Calculated properties

Calculations on ZnBe2O3 [Imm2] with HSE06 yield a magnetization M of 0.00 μ_B/atom.
Calculations on KAg3Au2 [P6/mmm] with r2SCAN yield a magnetization M of 0.00 μ_B/atom.
With r2SCAN, we obtain for Sn3Ge [Pna21] a magnetization M of 0.00 μ_B/atom.
Calculations on ZrO(SeO3) [Pnma] with r2SCAN+D4 yield a magnetization M of 0.00 μ_B/atom.
Calculations on HfOS [R-3m] with r2SCAN+rVV10 yield a magnetization M of 0.00 μ_B/atom.
Calculations on Li3UF6 [Cmcm] with HSE06 yield a magnetization M of 0.30 μ_B/atom.
Calculations on LiAg2Sb [I4/mmm] with r2SCAN yield a magnetization M of 0.00 μ_B/atom.
With HSE06, we obtain for Li3Lu3Te2O12 [Ia-3d] a magnetization M of 0.00 μ_B/atom.
With r2SCAN, we obtain for MgGa2O4 [P213] a magnetization M of 0.00 μ_B/atom.
With r2SCAN, we obtain for TiMn [Pm-3m] (remark: the magnetic order is undecided) a magnetization M of 0.47 μ_B/atom.
Calculations on HfGeBr4Cl2 [P1] with r2SCAN yield a magnetization M of 0.00 μ_B/atom.
Calculations on Be4Si11H21 [P-1] with r2SCAN yield a magnetization M of 0.00 μ_B/atom.